| crystal | symmetry | functional | magnetic moment [μB per atom] |
|---|---|---|---|
| Ag2Cl4I2Tc | I4/mmm | r²SCAN+rVV10 | 0.34 |
| AuLaTe | Pnma | r2SCAN | 0.00 |
| LiRbSe | P4/nmm | HSEsol | 0.00 |
| NbO6Sr2Y | Fm-3m | r2SCAN | 0.00 |
| MnRhRuSb | F-43m | r2SCAN | 1.25 |
| Fe2PdPt | P4/mmm | r2SCAN | 1.78 |
| Bi2CdSr2 | Cmc2_1 | r²SCAN+rVV10 | 0.00 |
| ScTe3U | Cmcm | PBE | 0.00 |
| BeNaP | P4/nmm | r²SCANh | 0.00 |
| MoO6Te | R-3 | r2SCAN | 0.00 |
| F5FeK2 | C2/m | r2SCAN | 0.00 |
| O2U | Cmce | r²SCAN+U | 0.00 |
| Li2Se | P6_3mc | r²SCAN+D4 | 0.00 |
| BLiO3Zn | Cm | HSE06 | 0.00 |
| AlNaO4Si | I-4 | r2SCAN | 0.00 |
| P4Sc3Zr | C2/m | r2SCAN | 0.00 |